rhombohedral Cd3ZnSe2Te2 (space group No. 160) by DFT-PBEsol → lowest optical phonon at the zone centre (negative if imaginary) 26.54 cm⁻¹
hexagonal MgMoN2 (space group No. 194), +2.4% biaxial strain in the (11-20) plane by DFT-r2SCAN → lowest optical phonon at the zone centre (negative if imaginary) 109.6 cm⁻¹, mean lattice thermal conductivity at 300 K 39.25 W/(m K), lattice thermal conductivity across the c axis at 300 K 48.59 W/(m K), lattice thermal conductivity along the c axis at 300 K 20.57 W/(m K), mean lattice thermal conductivity at 300 K with a single isotope of each element 45.30 W/(m K)
monoclinic RbNaMgO2 (space group No. 15), -1.5% biaxial strain in the (001) plane by r2SCAN+D3(BJ) → lowest optical phonon at the zone centre (negative if imaginary) 64.27 cm⁻¹, mean electronic relative permittivity 2.846, long-wavelength refractive index (mean over directions) 1.687
tetragonal SnGeO4 (space group No. 119), +1% biaxial strain in the (001) plane by DFT-PBEsol → lowest optical phonon at the zone centre (negative if imaginary) 127.6 cm⁻¹, mean lattice thermal conductivity at 300 K 9.323 W/(m K), lattice thermal conductivity across the c axis at 300 K 9.724 W/(m K), lattice thermal conductivity along the c axis at 300 K 8.519 W/(m K), mean lattice thermal conductivity at 300 K with a single isotope of each element 9.422 W/(m K)
tetragonal CsCuC2 (space group No. 123), on the lattice of RbCuC2 by DFT (LDA) → lowest optical phonon at the zone centre (negative if imaginary) -32.11 cm⁻¹
cubic Mg2NiAu (space group No. 225) by DFT-HSE06 → lowest optical phonon at the zone centre (negative if imaginary) 90.10 cm⁻¹
rhombohedral Pb4SnTe5 (space group No. 166), -3% biaxial strain in the (0001) plane, other dimensions held by DFT-PBEsol → lowest optical phonon at the zone centre (negative if imaginary) 36.99 cm⁻¹
tetragonal ScTiZr6Cu4 (space group No. 107), -1.2% biaxial strain in the (001) plane by DFT-PBEsol → lowest optical phonon at the zone centre (negative if imaginary) 76.65 cm⁻¹
tetragonal MgZr2Cu (space group No. 99) by DFT-PBEsol → lowest optical phonon at the zone centre (negative if imaginary) 115.8 cm⁻¹, resistivity from phonons at 300 K (in the basal plane) 31.62 μΩ cm, resistivity from phonons at 300 K (along c) 33.59 μΩ cm, electron-phonon coupling constant λ 0.434, electrons' mean free path at 300 K 5.570 nm
kawazulite (Bi2Te2Se), +1.8% shear strain between [11-20] and [1-100] by GFN1-xTB (tight binding) → lowest optical phonon at the zone centre (negative if imaginary) 40.92 cm⁻¹
monoclinic Sr2CaPbTe4 (space group No. 10) by DFT-r2SCAN → lowest optical phonon at the zone centre (negative if imaginary) 41.12 cm⁻¹
cubic Ti3AlC (space group No. 221), +2.4% biaxial strain in the (001) plane by DFT-r2SCAN → lowest optical phonon at the zone centre (negative if imaginary) 206.1 cm⁻¹
tetragonal nickel germanide (space group No. 129) by DFT-PBEsol → lowest optical phonon at the zone centre (negative if imaginary) 125.4 cm⁻¹
stannite-type Cu2CdSiTe4, +3% biaxial strain in the (110) plane by SevenNet-l3i5+D3(BJ) (machine-learned potential) → lowest optical phonon at the zone centre (negative if imaginary) 40.86 cm⁻¹
trigonal Ga5Al3Sb8 (space group No. 156) by DFT-PBEsol → lowest optical phonon at the zone centre (negative if imaginary) 22.06 cm⁻¹, mean lattice thermal conductivity at 300 K 21.88 W/(m K), lattice thermal conductivity across the c axis at 300 K 24.09 W/(m K), lattice thermal conductivity along the c axis at 300 K 17.46 W/(m K), mean lattice thermal conductivity at 300 K with a single isotope of each element 22.27 W/(m K)
Al5N3O3 (space group Pmm2) by DFT-PBEsol → lowest optical phonon at the zone centre (negative if imaginary) 109.5 cm⁻¹